Calculated properties

crystal	method	work per unit area to separate the interface into two free surfaces [J m-2]	shortest nearest-neighbour distance across the interface [Å]	interface dipole potential [eV]
tetragonal germanium dioxide (100)/BaHfN2(001) interface	r2SCAN+rVV10	0.793	2.91	3.36